Computed values

Task: estimate the rev-vdW-DF2 result for SiH(CH$_{3}$)$_{3}$ on Cl/Mo(110) at an Cl precoverage of 8.0 atoms/nm² (simulation cell of 1.12 nm² in the surface plane).
Answer: net Bader charge on the adsorbate 0.01 e, work function change on adsorption -0.20 eV and highest harmonic wavenumber of the adsorbate 3013 cm-1

Q: What does r2SCAN molecular dynamics give for the tungsten recoil atom in WSe$_{2}$ (tungsten selenide) (2H polytype, 6-fold Se-coordinated, 150-atom supercell at 0 K, r2SCAN+rVV10 lattice constants, recoil along [0.69 0.31 -1 -0.51], 31° from the nearest bond direction, impact parameter 1.3 Å to the Se atom 2.2 Å ahead) (remark: not checked against measurements; from the kinematics of one head-on collision with a free atom)?
A: The minimum H ion energy to give the threshold recoil (for any lasting damage) is 1200 eV, the minimum He ion energy to give the threshold recoil (for any lasting damage) is 312 eV, the minimum B ion energy to give the threshold recoil (for any lasting damage) is 124 eV, the minimum F ion energy to give the threshold recoil (for any lasting damage) is 76.6 eV, the minimum Ar ion energy to give the threshold recoil (for any lasting damage) is 44.3 eV and the minimum As ion energy to give the threshold recoil (for any lasting damage) is 31.6 eV.

Q: What does r2SCAN+rVV10 with HSE06 band edges give for an interstitial Au atom in B1 PbSe (μ$_{i}$ = μ$_{i}$(pure element) for every species) (remark: a lower state may be missing; not checked against measurements)?
A: The formation energy with Fermi level in mid gap is 1.35 eV and the most stable charge with Fermi level in mid gap is 1 e.

Q: What does r2SCAN on HSE06 geometries give for interstitial Rh in alpha-Al2O3 (space group R-3c) (charge +2, spin 1/2, about Ci symmetry, nucleus: Rh with 6 O at 2.01 to 2.16 Å and 2 Al at 2.27 to 2.28 Å, part of the defect and with the most spin)?
A: The net spin on the atom (in its Voronoi cell) is 0.705 electrons.

Q: What does rev-vdW-DF2 give for SiHCl2 adsorbed on Ru/Si-terminated CsCl-type RuSi(110) precovered with 14.4 Si per nm² (0.97 nm² cell) (remark: this method missed its lab check on clean surfaces)?
A: The formation energy (against HCl(g), SiH4(g) and H2(g)) is -2.18 eV and the change in adsorption energy from the clean surface (positive if weaker) is 0.92 eV.

Q: What does PBE0-D3(BJ)/SMD//B3LYP-D4 give for the aqueous cleavage of the Si-Ge bond of Si(GeH3)(SiH3)(OH)-GeH3 (a cluster model of SiGe) by OH⁻ (3 further explicit waters, etchant at 1 mol/L, associative path) (remark: this method missed its lab check; no saddle was found, so a constrained structure stands in for it)?
A: The Gibbs energy of the second transition state relative to the separated reactants (Si-Ge breaks, 25 °C) is 21.3 kJ/mol.

Q: What does DD-r2SCAN give for C on O's site next to Sc on Hf's site in HfO2 (space group Pca21) (in its lowest form at each charge) (remark: the supercell may bias an open shell's anisotropy; not checked against measurements)?
A: The lowest principal value of the elastic dipole (positive if it expands the crystal) (charge +2, Fermi level at the valence band top) is -1.7 eV, the middle principal value of the elastic dipole (positive if it expands the crystal) (charge +2, Fermi level at the valence band top) is 9.3 eV and the highest principal value of the elastic dipole (positive if it expands the crystal) (charge +2, Fermi level at the valence band top) is 12.1 eV.

Q: What does rev-vdW-DF2 give for Al(C2H5)2(EtCp) adsorbed on Al/Ru-terminated RuAl(110) (remark: an adsorbate's ring lies on the surface, and has nearly left its metal)?
A: The zero-point energy change on adsorption is -0.12 eV, the net Bader charge on the adsorbate is -0.30 e, the work function change on adsorption (one adsorbate per 1.77 nm²) is -0.81 eV and the highest harmonic wavenumber of the adsorbate is 3068 cm-1.

Q: What does r2SCAN give for C on N's site with added H near the interface of Si3N4 on the polar faces of GaN (Ga-face GaN(0001)/Si$_{3}$N$_{4}$, interface no. 1, 3.9 Å on the GaN side) (remark: one site in one model; not checked against measurements)?
A: The passivation reaction energy (negative if exothermic) exchanging atoms with H2 molecules (Fermi level at mid-gap of GaN) is -0.20 eV.

Q: What does r2SCAN give for a Zn atom (bonded to 4 O; 3.34 Å from the defect) at an O vacancy (charge 0; the missing O was bonded to 1 In and 2 Zn; nearest metals In at 1.3 Å, Zn at 1.7 Å, Zn at 2.7 Å, Zn at 2.8 Å and Zn at 3.2 Å) in amorphous In-Ga-Zn-O (In:Ga:Zn = 5:1:6) (remark: not checked against measurements; a learned potential made the glass; includes a lasting rearrangement of the glass; with the core hole its sign may differ)?
A: The initial-state Zn 1s binding-energy shift (relative to its element's mean in the defect-free film) is 0.03 eV and the initial-state Zn 1s binding-energy shift (relative to the same atom without the defect) is 0.06 eV.

Task: estimate the r2SCAN ΔSCF result for an O atom (bonded to 1 Si at 1.60 Å and 1 La at 2.20 Å with an angle of 137°; bonded to the added La; 4.5 Å into the amorphous SiO2 from the electrode's outer plane) at La on Si's site (3.0 Å into the amorphous SiO2 from the electrode's outer plane) in a stack of W(110)/amorphous SiO$_{2}$/W(110) with an excess of 1.8 O atoms nm⁻² (remark: atoms' shifts narrowly missed their lab check; one small model of the interface; the stack has a lower, rebuilt form; includes a wider rearrangement of the stack; atoms move off their sites; the oxide's binding energies are probably too high).
Answer: core-level O 1s binding energy (from the Fermi level, calibrated to one measured line) 530.72 eV

Task: estimate the harmonic transition-state theory on RPBE//rev-vdW-DF2 result for the Si$_{2}$Cl$_{6}$* → SiCl$_{2}$SiCl$_{3}$* + Cl* step on Mo$_{3}$Si(110) with Si termination and 7.4 Cl per nm² preadsorbed (simulation cell of 1.35 nm² in the surface plane) (remark: the barrier may be too high, as the path starts above the reactants' lowest state; the layer rearranges into a higher form than its reference, and a lower one may exist; may be too fast, as any rise to the separated fragments isn't counted).
Answer: log10 of the reaction probability per collision from the gas (300 °C, if the layer doesn't block it) -40.9

Q: What does transition-state theory with Eckart tunneling on PW6B95-D3(BJ)//ωB97X-D3(BJ) give for the gas-phase silylation reaction NbI$_{5}$ + SiHCl$_{3}$ → Nb(SiCl$_{3}$)I$_{4}$ + HI (remark: not checked against measurements)?
A: The log10 of the rate constant in cm³ molecule⁻¹ s⁻¹ (100 °C, high-pressure limit) is -28.3, the log10 of the rate constant in cm³ molecule⁻¹ s⁻¹ (200 °C, high-pressure limit) is -25.7, the log10 of the rate constant in cm³ molecule⁻¹ s⁻¹ (300 °C, high-pressure limit) is -24.1 and the log10 of the rate constant in cm³ molecule⁻¹ s⁻¹ (400 °C, high-pressure limit) is -22.9.

Q: What does optB88-vdW//rev-vdW-DF2 give for the reaction AlH3(N(CH3)3)* → AlH2(N(CH3)3)* + H* on Al-terminated θ-CuAl2(001) precovered with 1.1 hfac per nm² (1.83 nm² cell, hfac: hexafluoroacetylacetonate) (remark: the same calculation in rev-vdW-DF2 missed its lab check on clean surfaces' barriers)?
A: The activation barrier from the adsorbed reactant is 0.41 eV and the energy of the transition state relative to the gas-phase reactant is -1.57 eV.

Q: What does HSE06 give for the As-H pair (As$_{Ga}$–H$_{i}$) in GaAs (gallium arsenide) (charge 0, spin 1/2, about C3v symmetry, nucleus: As with 1 H at 1.56 Å and 3 As at 2.52 Å, part of the defect, 2.52 Å from the atom with the most spin) (remark: this charge is never the stable one; the isotropic part lacks core polarization; in a test radical the isotropic part was over 25% off the all-electron value)?
A: The principal ⁷⁵As hyperfine value (smallest in size) is 2585 MHz, the principal ⁷⁵As hyperfine value (middle in size) is 2585 MHz and the principal ⁷⁵As hyperfine value (largest in size) is 2679 MHz.

Q: What does PBEsol ΔSCF on r2SCAN+rVV10 geometries give for a C atom (in C6H18N3Ti; bonded to 3 H and N; C-N 1.47 Å; one of 5 alike) of the adsorbed product of the step Ti(NMe2)4 → Ti(NMe2)3* + NMe2* on uncovered (110) face of tantalum (areal coverage of 0.81 per square nanometer) (remark: its lab check passed, but had no case like this; the product may have lower forms)?
A: The core-level C 1s binding energy (from the Fermi level, calibrated to one measured line) is 285.54 eV.

Task: estimate the HISS result for the Si-vacancy pair (Si$_{Al}$–V$_{N}$) in AlN (aluminum nitride) (total spin moment of 0 μB in the 0 charge state and 1 μB in the -1 charge state) (remark: from an extrapolated curve; such barriers missed their lab check, and real ones can be far lower).
Answer: classical capture barrier from the configuration-coordinate curves (electron capture at charge 0) 0.05 eV

Task: estimate the PBEsol result for cleavage along a (100) plane doped with Sb at Fe sites in Fe (space group Im-3m, no. 229) (Sb coverage 3.22 atoms nm⁻² or 1 per 4 primitive 1×1 cells, no net cell charge, cleavage through a 1.39 Å interlayer gap, Sb on the relaxed free surface after separation).
Answer: work function (of the face with Sb) 4.04 eV

Q: What does RPBE-D3//r2SCAN+rVV10 give for EtSH adsorbed on bare tetragonal SrTiO3(001), TiO2-ended (molecularly adsorbed at 0.83 per nm²) (remark: not checked against measurements; the real surface's reconstruction is left out)?
A: The adsorption energy (negative if bound) is -0.96 eV.

Task: estimate the HSE06 result for V_Ga near the interface of pseudomorphic Al$_{0.25}$Ga$_{0.75}$N on GaN(0001) (1.6 Å deep on the Al$_{0.25}$Ga$_{0.75}$N side of interface 1 with Ga-polar (0001) GaN, 4 N neighbours) (remark: one site in one model; this method missed its lab check).
Answer: vertical level above valence band of GaN (charge -2 to -3) 2.93 eV, relaxation energy after the vertical transition (charge -2 to -3) 0.70 eV, vertical level above valence band of GaN (charge -3 to -2) 1.66 eV, relaxation energy after the vertical transition (charge -3 to -2) 0.56 eV and mass-weighted displacement ΔQ between the charge states (-2/-3) 1.8 amu^½ Å

Q: What does r2SCAN+rVV10 give for the reaction Ti-O + CH3OH → Ti-OCH3 + H-O of one molecule with one Ti-O bond in amorphous TiO2 (at one 1.84 Å bond picked for a low transition state, with the attacked Ti bonded to 6 O, and the leaving O to 2 Ti at an angle of 101° to the bond, before the molecule comes) (remark: a learned potential made the glass)?
A: The Bader charge of the attacked Ti is 2.30 e and the Bader charge of the leaving O is -1.14 e.

Q: What does r2SCAN on r2SCAN+rVV10 geometries give for one Ar atom in amorphous Y2O3 (at one cell's bottleneck, centred 1.69 Å from the nearest atom of the undisturbed glass, closest contact Ar to O 2.68 Å) (remark: not checked against measurements; a learned potential made the glass; bonds of the glass change; what the saddle joins is unconfirmed; a lower path may be missing; the top is approximate, as no saddle converged)?
A: The barrier to permeation (highest point of the easiest path through the glass, relative to the free gas) is 4.15 eV and the barrier to diffusion (highest point of the easiest path through the glass, relative to the lowest site) is 3.29 eV.

Task: estimate the DD-PBE0 on r2SCAN geometries result for Fe dissolved interstitially in amorphous silicon nitride SiN:H with 20% H (in charge state +2, E$_{F}$ = (E$_{VBM}$ + E$_{CBM}$)/2, averaged over the most favourable site per cell) (remark: not checked against measurements; the glass is a bond-switching model; the guest binds to a flaw of the glass in some cells).
Answer: solution energy (against a free Fe atom) -1.59 eV

Task: estimate the BEEF-vdW on rev-vdW-DF2 geometries result for an ordered monolayer of the phosphonic acid C6H7O3P (R-PO(OH)2 → RPO3H* + ½ H2, R = phenyl) on bare Cu(110) (3.72 molecules per nm², 1 per cell) (remark: not checked against measurements).
Answer: work function of the uncoated surface 4.66 eV